Computed values

Compound & Symmetry & Case & Functional & Remark & Bulk modulus [GPa] & expt. \\
\hline
Ba3CaTe2Se2 & Ima2 & - & PET-MAD-S 1.6 (machine-learned potential) & - & 37 & - \\
Hg$_4$PbZnS$_2$Se$_4$ & Cm, No. 8 & - & PET-OMat-S (machine-learned potential) & - & 42 & - \\
AlAuSc$_2$ & P4/mmm, No. 123 & - & hybrid DFT (HSE06) & - & 93 & - \\
Al$_2$Fe$_3$Mn & P$\bar{3}$m1, No. 164 & - & SevenNet-l3i5 (machine-learned potential) & - & 174 & - \\
RuCu7 & Fm-3m & - & GFN1-xTB (tight binding) & - & 85 & - \\
Al$_2$CrNb$_3$B$_2$ & P3m1, No. 156 & - & PET-OMat-S (machine-learned potential) & - & 146 & - \\
IrGe & Pnma & - & DFT (PBEsol) & - & 192 & - \\
TiAlAuSe$_4$ & I$\bar{4}$, No. 82 & - & SevenNet-l3i5+D3(BJ) (machine-learned potential) & - & 41 & - \\
Fe3RhSi4 & R3 & - & DFT (PBEsol) & - & 224 & - \\
TiPt2Se3Te3 & P3m1 & - & r²SCAN+D3(BJ) & - & 44 & - \\
LaF3 & P63/m & - & DFT (r2SCAN) & - & 54 & LaF3 (tysonite, P-3c1): bulk modulus 104.9 GPa \\
Ti$_4$Si$_3$O & Cmmm, No. 65 & - & hybrid DFT (HSE06) & - & 119 & - \\
V3PdN & Pm-3m & - & hybrid DFT (HSE06) & - & 260 & - \\
L12-ordered Pt$_3$Cr & - & - & vdW-DF-cx & - & 266 & - \\
Mg$_5$HgSe$_4$Te$_2$ & P3m1, No. 156 & - & DFT (r2SCAN) & - & 45 & - \\
Fr2NiH4 & I4/mmm & on the lattice of Fr2PtH4 & DFT (PBEsol) & - & 10 & - \\
CaInCl6 & Fm-3m & - & DFT-LDA & - & 33 & - \\
C$_{18}$H$_{10}$Br$_2$N$_2$ & P2$_1$/c, No. 14 & - & rVV10 & - & 17 & - \\
FeCo2Pt5 & Cmmm & - & EAM (force field) & - & 253 & - \\
Pb$_2$SrTe$_3$ & P$\bar{3}$m1, No. 164 & - & DFT (r2SCAN) & - & 40 & - \\
inverse Heusler Mn2CoSi & F-43m & - & DFT (r2SCAN) & doubtful & 166 & - \\
Co$_2$Fe$_2$Ni$_3$ & Imm2, No. 44 & - & MEAM (force field) & - & 193 & - \\
Mo$_3$VS$_7$Se & P3m1, No. 156 & - & rVV10 & - & 55 & - \\
RbCN & Pmmn & - & DFT (PBEsol) & - & 15 & - \\
Pd$_3$AgNb$_6$ & Amm2, No. 38 & - & PET-OMat-S (machine-learned potential) & - & 161 & - \\
Nb3Mo3Ni2 & P4mm & - & MACE-MPA-0 (machine-learned potential) & - & 193 & - \\
V$_4$BaO$_6$ & P4/mmm, No. 123 & - & SevenNet-l3i5 (machine-learned potential) & - & 104 & - \\
In$_5$RuSc & P4/mmm, No. 123 & - & DFT (r2SCAN) & - & 83 & - \\
Hf2Zr2Pt3Au & P1 & - & PET-MAD-S 1.6 (machine-learned potential) & - & 118 & - \\
PtPdAgGa & P4mm & - & PET-OMAD-S (machine-learned potential) & - & 161 & - \\
NiPt$_4$Fe$_5$ & P4/mmm, No. 123 & - & DFT (PBEsol) & - & 229 & - \\
Sn$_7$SSe$_4$Te$_2$ & R$\bar{3}$m, No. 166 & - & MACE-MPA-0 (machine-learned potential) & - & 45 & - \\